First-principles data

Q: What does DFT-PBEsol give for trigonal RuCu<sub>2</sub>Al<sub>6</sub> [P-3m1]?
A: The DOS within ~0.4 eV of E<sub>F</sub> is 0.392 states/eV per atom.

Task: estimate the DFT-PBEsol result for a neutral Zr vacancy (site 1 of 3) in tetragonal Zr<sub>5</sub>Ag [P4/mmm] (calculated in a cell of 24 atoms).
Answer: DOS within ~0.4 eV of E<sub>F</sub> 1.074 states/eV per atom

Task: estimate the DFT-r2SCAN result for neutral Sr on the Na site in orthorhombic NaSrRu<sub>2</sub>O<sub>6</sub> [Pmc2<sub>1</sub>] (calculated in a cell of 40 atoms).
Answer: DOS within ~0.4 eV of E<sub>F</sub> 0.209 states/eV per atom, cell spin magnetic moment 19 μ_B and largest atomic spin magnetic moment 1.407 μ_B

Task: estimate the SOGGA result for neutral Rh on the Sn site in tetragonal Sc<sub>5</sub>Rh<sub>4</sub>Sn [P4/mmm] (calculated in a cell of 40 atoms).
Answer: DOS within ~0.4 eV of E<sub>F</sub> 0.464 states/eV per atom